Simulation summary

Crystal	Case	Method	Remark	Principal ¹¹⁹Sn hyperfine value (smallest in size) [MHz]	Principal ¹¹⁹Sn hyperfine value (middle in size) [MHz]	Principal ¹¹⁹Sn hyperfine value (largest in size) [MHz]
rutile tin dioxide	pair made of N on the O site and N on the O site, charge -1, spin 1/2, about Cs symmetry, nucleus: Sn with 1 N at 2.02 Å and 5 O at 2.08 to 2.10 Å, 4.18 Å from the atom with the most spin, mean of 2 alike	DFT-HSE06	the isotropic part lacks core polarization	31.0	32.1	33.4